Simulation summary

Task: estimate the DFT-r2SCAN result for an O atom (bonded to 3 Ga; 3.29 Å from the defect) at interstitial H (charge +1; as a hydroxyl; nearest metals Ga at 2.3 Å, Ga at 2.4 Å, Ga at 2.5 Å, Ga at 2.6 Å and Ga at 3.4 Å) in amorphous Ga-Zn oxide (Ga:Zn = 5:1) (remark: such values missed their lab check; a learned potential made the glass; includes a lasting rearrangement of the glass).
Answer: ¹⁷O QCC (C_Q) 6.68 MHz and electric field gradient asymmetry parameter 0.06

Task: estimate the DFT-r2SCAN result for Fe at the Σ5 (210)[001] symmetric tilt grain boundary in fcc Cu (most stable site, one solute atom per 0.86 nm²).
Answer: smallest Fe-Cu spacing around the Fe solute 2.60 angstrom, Bader charge of the Fe solute 0.48 e, magnetic moment of the Fe solute (Hirshfeld) 3.10 Bohr magnetons and V_Vor(Fe solute) 13.5 Å^3

Q: What does r2SCAN+rVV10 give for CaTiO₃ (perovskite, 8 f.u. cell, 4 Bi in place of Ca, 4 Sc in place of Ti) (monoclinic Cc, single special quasirandom structure at zero stress, pseudocubic axes a ≤ b ≤ c) (remark: not checked against measurements; the perovskite cell's tilts and polarity may come from its cation order; includes local shifts around the defects)?
A: The avg. Ti polar shift ∥ a is 0.100 angstrom, the average b-axis polar displacement of titanium atoms is 0.100 angstrom and the mean Ti polar displacement along the c axis is 0.134 angstrom.

Task: estimate the r2SCAN+rVV10 result for a polar o-phase (Pca21) HfO₂ (001) layer between two grounded Si-terminated WSi₂ (001) contacts (8 cation planes thick, tetragonal WSi2 strained to fit the film, abrupt single-domain model, polarization counted from cubic fluorite, polarized from bottom to top, with one O moved from the film's outermost layer into the electrode at the top interface, one per 52 Å², neutral cell) (remark: not checked against measurements).
Answer: distance between the vacant site and its nearest Si neighbour in the relaxed structure 2.73 angstrom, distance between the vacant site and its nearest O neighbour in the relaxed structure 1.88 angstrom, distance between the vacant site and its nearest Hf neighbour in the relaxed structure 1.83 angstrom, nearest W distance from the moved O, relaxed geometry 2.14 angstrom and nearest Si distance from the moved O, relaxed geometry 1.79 angstrom

Q: What does rev-vdW-DF2 with spin-orbit coupling give for a bilayer of WSiGeN4 (N-Ge-N-W-N-Si-N from the bottom) on WSiGeN4 (N-Si-N-W-N-Ge-N from the bottom) in AbBcBbA BcCaCcB stacking (stacking written from the bottom layer up, anion sites capitalized) (remark: not checked against measurements)?
A: The interlayer electrostatic potential difference (top minus bottom, averaged over each layer's atoms) is 80.3 mV.

Q: What does transition-state theory on rev-vdW-DF2//r2SCAN+rVV10 give for the reaction CoCp(CO)2 → Co(C5H5)(CO)* + CO (neutral ligand's displacement) on hydroxylated α-Al2O3(0001), with 15.3 bridging OH per nm² (1.37 nm² cell) (remark: not checked against measurements; a spin crossing wasn't calculated; a structure isn't fully relaxed; its electronic state is in doubt)?
A: The lg(r/s⁻¹) per free surface site, gas → TS, 1 Torr, 100 °C is -15.4, the lg(r/s⁻¹) per free surface site, gas → TS, 1 Torr, 200 °C is -11.9, the lg(r/s⁻¹) per free surface site, gas → TS, 1 Torr, 300 °C is -9.6, the lg(r/s⁻¹) per free surface site, gas → TS, 1 Torr, 400 °C is -8.0, the log10 of the rate coefficient in s⁻¹ for crossing the barrier out of the adsorbed state at 100 °C is -11.0 and the log10 of the rate coefficient in s⁻¹ for crossing the barrier out of the adsorbed state at 200 °C is -5.8.

Task: estimate the DFT-r2SCAN result for an O atom (bonded to 4 Zn; 2.74 Å from the defect) at interstitial H (charge -1; as H on metal; nearest metals Zn at 1.6 Å, Zn at 1.9 Å, Zn at 2.1 Å, Zn at 3.0 Å and Zn at 3.1 Å) in amorphous ternary oxide containing indium and zinc in a mole ratio of 1 to 5 (remark: such values missed their lab check; a learned potential made the glass; usually not the lowest form at this charge; the sign means little, as η is near 1).
Answer: ¹⁷O QCC (C_Q) 1.17 MHz and electric field gradient asymmetry parameter 0.95

Q: What does DFT-r2SCAN give for copper replacing silicon in NiSi₂ (Fm3̄m) (Δμi ≤ 0 and vacancy E_f ≥ 0 as the only bounds on the rich limits, no limits from other compounds) (remark: not checked against measurements)?
A: The solution energy of Cu under Ni-rich conditions, relative to bulk Cu is -0.86 eV and the solution energy of Cu under Si-rich conditions, relative to bulk Cu is -0.69 eV.

Q: What does DFT-r2SCAN give for the carbon–strontium complex (C_O–Sr_Zr) in baddeleyite (ZrO₂) (charge +2, at a 3-fold site of O, C1 symmetry, local vibrational mode: the 3rd highest of 3) (remark: its lab check passed, but had no case like this; the structure may be metastable in r2SCAN)?
A: The harmonic isotopic shift Δν relative to ¹²C on ¹³C labeling of the defect's C atom is -3.8 1/cm.

Task: estimate the DFT-r2SCAN result for bromine replacing oxygen in cubic Sc₂O₃.
Answer: bromine Bader net charge at a total defect charge of +5 1.12 e, bromine Bader net charge at a total defect charge of +2 -0.46 e, bromine Bader net charge at a total defect charge of +1 -0.65 e, bromine Bader net charge at a total defect charge of 0 -0.66 e and bromine Bader net charge at a total defect charge of -1 -0.67 e

Q: What does PBE0-D3(BJ) on r2SCAN+rVV10 geometries give for the reaction Ge-O + HBr → Ge-Br + H-O of one molecule with one Ge-O bond in GeO₂ in the amorphous state (one bond selected for low ETS, r = 1.74 Å, CN(attacked Ge) = 4 O, CN(leaving O) = 2 Ge, θ(Ge–O–Ge) = 131°) (remark: a learned potential made the glass; the attacked bond doesn't fully break; a higher saddle may lie on the way)?
A: The theoretical band gap Eg at Γ for the transition structure is 4.11 eV.

Task: estimate the PBEsol on r2SCAN geometries result for vacancy-mediated sodium diffusion in Ta₂AlC (P6₃/mmc) (substitutional on the Al site, paired with V_Al) (remark: the same calculation in r2SCAN missed its lab check).
Answer: Q at fixed vacancy concentration 0.95 eV

Q: What does DFT-r2SCAN give for monoclinic P21/c ZrO₂ with 6.25% La substitution on the cation sublattice and, on the O sublattice, 1.56% charge-compensating plus 3.12% uncompensated vacancies (relaxed lattice parameters and positions (zero stress), one Zr₃₀La₂O₆₁ SQS, no configurational averaging) (remark: not checked against measurements)?
A: The ΔE relative to the polar Pca2_1 phase is -21.0 meV per formula unit.

Q: What does rev-vdW-DF2 give for the formation of surface-bound ethylcyclopentadienyl and SiI₃ from adsorbed cyclo[C(CH₂CH₃)(SiI₃)CHCHCHCH] on the mixed Co–Si termination of CoSi₂(110) (remark: not checked against measurements)?
A: The ΔE_rxn (species adsorbed separately) is -1.66 eV.

Q: What does HSE06 on r2SCAN geometries give for an O vacancy with one H 2.6 Å away (charge 0; as H on metal; the missing O was bonded to 3 In and 1 Zn; the metals nearest to the vacant site are In at 1.8 Å, Zn at 1.9 Å, In at 2.2 Å, In at 2.7 Å and In at 3.4 Å) in amorphous ternary oxide containing indium and zinc in a mole ratio of 2 to 1 (remark: not checked against measurements; a learned potential made the glass; the structure isn't a minimum in HSE06; it may ionize in a larger cell; this form is never the stable one in HSE06)?
A: The standard deviation of the full EPR spectrum due to In, Ga and H hyperfine splittings is 207.4 mT, the standard deviation of the full EPR spectrum due to In, Ga and H hyperfine splittings excluding the largest-contributing nucleus is 17.4 mT and the unpaired-spin participation ratio relative to the cell size (about 170 atoms) is 0.048.

Q: What does ωB97M-V//ωB97X-D3(BJ) give for the vapor-phase conversion of MoOCl₃ and SiH₂Cl₂ into MoH(O)Cl₂ and SiHCl₃ by exchange of ligands (remark: not checked against measurements)?
A: The enthalpy of reaction at 298 K is -14.0 kJ/mol, the Gibbs free energy of reaction at 100 °C and 1 bar is -12.0 kJ/mol, the Gibbs free energy of reaction at 200 °C and 1 bar is -12.1 kJ/mol, the Gibbs free energy of reaction at 300 °C and 1 bar is -12.2 kJ/mol and the Gibbs free energy of reaction at 400 °C and 1 bar is -12.4 kJ/mol.

Q: What does DFT-r2SCAN give for the recoil ejection of HfF from the surface of non-crystalline HfO₂ bearing 6.7 OH nm⁻², then with F in place of OH at 6.7 nm⁻² (kick away from the surface along its normal, on HfF as a whole incl. bridging ligands, 4 Hf-O, 2 Hf-F and 1 F-Hf anchoring bonds, Hf 3.49 Å below the topmost atom, 1.19 nm² cell, 0 K) (remark: a learned potential made the glass)?
A: The average Hf-O bond length to the surface before the kick is 2.10 angstrom, the average Hf-F bond length to the surface before the kick is 2.25 angstrom, the r(F–Hf) of the bond to the substrate prior to the kick is 2.11 angstrom, the Hf-F bond length within the group before the kick is 2.08 angstrom, the summed Bader atomic charges of the moiety before the momentum kick is 1.96 e and the net atomic charge from Bader analysis of the Hf atom about to be kicked is 2.69 e.

Task: estimate the r2SCAN with HSE06 band edges + a hydrogenic model with r2SCAN's band mass result for Si on As's site in Al8SbAs7 (F-43m) (an ordered alloy, on the 4b site with 4 Al neighbours at a mean 2.48 Å, in the growth that favours it most, with chemical potentials relative to the elements of 0 eV for Si and -1.25 eV for As) (remark: not checked against measurements).
Answer: defect formation energy of the 0 charge state for EF at the valence band edge 1.44 eV

Task: estimate the r2SCAN+rVV10 result for the ligand transfer Cl* + HI → I* + HCl, which hands I to a top Mg atom (originally bonded to 5 Cl) on (101̄4) surface of MgCl₂ (in-plane supercell area: 1.56 nm2) (remark: the saddle may be that of another motion).
Answer: I-Mg separation at the saddle point (bond formed in the reaction) 2.90 angstrom, H-Cl separation at the saddle point (bond formed in the reaction) 1.29 angstrom, hydrogen-iodine distance in the transition-state geometry, for the bond that breaks 4.19 angstrom, r‡(Cl-Mg), shorter of two cleaved bonds 2.87 angstrom, Cl-Mg distance at the transition state, a bond that the reaction breaks, longer of two 3.41 angstrom and lower bound on the magnitude of the transition-state imaginary frequency 243 1/cm

Q: What does a mean-field microkinetic model on rev-vdW-DF2 (worse than guessing on published processes) give for Mo(CO)₆/SiCl₄/H₂ thermal ALD of Mo₅Si₃ (dosed in that order) on Si-terminated Mo₅Si₃(110) (doses: 10 Pa for 2 s then 100 Pa for 10 s then 100 Pa for 10 s, with 5 s purges) (remark: this model missed its lab check; growth from the precursor alone may be false; the model has no sink for the precursor's carbon, so any that stays limits growth; no growth of Mo5Si3, with solid MoC favoured; that may be false, as this functional puts deposition too far uphill)?
A: The net Mo gain per ALD cycle at a substrate temperature of 100 °C is 0.00 atoms/nm², the net Si gain per ALD cycle at a substrate temperature of 100 °C is 0.00 atoms/nm², the net Mo gain per ALD cycle at a substrate temperature of 200 °C is 0.00 atoms/nm² and the net Si gain per ALD cycle at a substrate temperature of 200 °C is 0.00 atoms/nm².

Task: estimate the ωB97M-V//ωB97X-D3(BJ) result for the pre-reaction complex of the gas-phase protolysis Ti(CH₃O)₃Br + CH₃OH → Ti(CH₃O)₄ + HBr (singlet state) (remark: not checked against measurements).
Answer: relative enthalpy at 298 K (vs. separated reactants) -46.6 kJ/mol

Q: What does RPBE give for substitutional Mo on the Al site at the Σ3 (112)[11̄0] symmetric tilt grain boundary of CsCl-type IrAl (Γ = 1/0.88 atoms/nm²) (remark: not checked against measurements)?
A: The effect of solute on work of separation, per solute atom, Rice-Wang (positive = cohesion-enhancing, negative = embrittling), without solute rearrangement to other surface sites is 0.21 eV.

Q: What does r2SCAN+rVV10 give for a short-circuited IrO₂(100)/Hf₀.₅Zr₀.₅O₂(001)/IrO₂(100) capacitor with a polar Pca2_1 film and O-terminated electrodes (8 cation planes thick, ordered alloy, rutile IrO2 strained to fit the film, abrupt single-domain model, polarization counted from cubic fluorite, with 1/2 O added for each outermost cation at its top interface, polarized toward the top interface, planes counted from the interface that the polarization points away from) (remark: not checked against measurements; an electrode reconstructed)?
A: The g(EF) for cation layer 7 is 0.0038 per eV per cation and the g(EF) for cation layer 8 is 0.042 per eV per cation.

Task: estimate the DFT-PBEsol result for the Si surface vacancy on C11b MoSi₂(103) with Mo/Si termination (ideal bulk-truncated surface) (remark: the same calculation in r2SCAN missed its lab check on pure metals' adatoms; this ideal face wouldn't be stable in equilibrium; may not be converged with the cell's size).
Answer: sum of formation and migration energies for diffusion along [010], stoichiometric composition at 300 °C 2.50 eV and diffusion activation energy Q = E_f + Em across [010], stoichiometric crystal at 300 °C 3.36 eV

Task: estimate the harmonic transition-state theory on rev-vdW-DF2 result for the splitting of surface-bound CH₃OH into surface-bound CH₂OH and H on the ruthenium (0001) surface already carrying 1.9 cyclopentadienyl ligands per square nanometer (periodic surface cell of 1.59 square nanometres) (remark: this method missed its lab check on clean surfaces' barriers).
Answer: log10 of the forward rate constant in s⁻¹ at 200 °C 6.2, log10 of the forward rate constant in s⁻¹ at 300 °C 7.3, log10 of the forward rate constant in s⁻¹ at 400 °C 8.0 and lg(k_rev/s⁻¹) at 300 °C, site-normalised, unit coverages 5.2

Q: What does RPBE//rev-vdW-DF2 give for MeCp–SiH₃ bond breaking, cyclo[C(CH₃)(SiH₃)CHCHCHCH]* → (MeCp)* + SiH₃*, on Si-terminated HfSi (210) (lattice parameters b < c < a)?
A: The reaction barrier measured from the adsorbed reactant is 0.36 eV and the transition-state energy relative to the gas-phase reactant is -0.20 eV.

Q: What does DFT-r2SCAN give for an O atom (bonded to 1 In, 1 Ga and 1 Zn; 2.90 Å from the defect) at interstitial H (charge +1; as a hydroxyl; nearest metals Ga at 2.5 Å, Zn at 2.6 Å, Zn at 2.8 Å, In at 2.9 Å and In at 2.9 Å) in amorphous multicomponent oxide with In, Ga and Zn cations in a mole ratio of 2:3:1 (remark: such values missed their lab check; a learned potential made the glass)?
A: The ¹⁷O QCC (C_Q) is 4.05 MHz and the electric field gradient asymmetry parameter is 0.42.

Q: What does r2SCAN ΔSCF give for an In atom (with a share of the trapped electrons; neighbours O at 2.10, 2.13 and 2.21 Å; nearest metal Zn at 3.01 Å; 2.43 Å from the defect) at interstitial H (charge -1; as a hydroxyl; nearest metals In at 2.4 Å, In at 2.7 Å, In at 2.8 Å, In at 2.8 Å and Zn at 3.2 Å) in amorphous ternary oxide containing indium and zinc in a mole ratio of 5 to 1 (remark: not checked against measurements; a learned potential made the glass; it may ionize in a larger cell; metals trap two of the electrons, and in HSE06 such forms are almost never as stable as charge +1; includes a lasting rearrangement of the glass; without the cell's charged background, about 0.2 eV higher per unit of positive charge)?
A: The ΔEB(In 3d) with respect to the pristine-film In average is -0.23 eV.

Task: estimate the HSE06-D3(BJ)//r2SCAN+rVV10 result for the etch step (*Ge)3GeF + H2O(g) + H2O(g) → (*Ge)3Ge(OH) + HF(g) + H2O(g) (H2O replacing F, with a second H2O as the proton's relay) on Ge(111):F with one F per top Ge (in-plane supercell area: 1.25 nm2) (remark: r2SCAN+rVV10 missed its lab check on barriers).
Answer: activation barrier relative to the adsorbed state 0.20 eV, transition-state energy vs. reactants at infinite separation -0.83 eV, Ea,rev (from the adsorbed products) 0.14 eV and overall energy barrier, desorption included (largest energy rise from any state to any later state) 1.13 eV

Task: estimate the CCSD(T)//ωB97X-D3(BJ) result for gas-phase Mo(C₆H₆)⁺ production via e⁻ + Mo(C₆H₆)(CO) → Mo(C₆H₆)⁺ + CO + 2e⁻ (remark: not checked against measurements; some of this molecule's thresholds have a large triples correction).
Answer: thermochemical onset at 0 K 7.96 eV

Q: What does HSE06 on r2SCAN geometries give for a Zn atom (bonded to 4 O; 2.80 Å from the defect) at an O vacancy (charge +2; the missing O was bonded to 2 Ga and 2 Zn; nearest metals Ga at 2.2 Å, Zn at 2.4 Å, Ga at 2.4 Å, Zn at 2.7 Å and Zn at 2.8 Å) in amorphous ternary oxide containing gallium and zinc in a mole ratio of 2 to 1 (remark: such values missed their lab check; a learned potential made the glass)?
A: The C_Q (e²qQ/h) of ⁶⁷Zn is 19.8 MHz.

Task: estimate the HSE06 on r2SCAN geometries result for a Zn atom (bonded to 4 O; 3.94 Å from the defect) at an O vacancy (charge 0; the missing O was bonded to 1 Ga and 2 Zn; nearest metals Zn at 1.3 Å, Ga at 1.6 Å, Ga at 2.8 Å, Zn at 2.9 Å and Zn at 3.4 Å) in amorphous multicomponent oxide with In, Ga and Zn cations in a mole ratio of 1:3:6 (remark: such values missed their lab check; a learned potential made the glass).
Answer: C_Q (e²qQ/h) of ⁶⁷Zn -24.6 MHz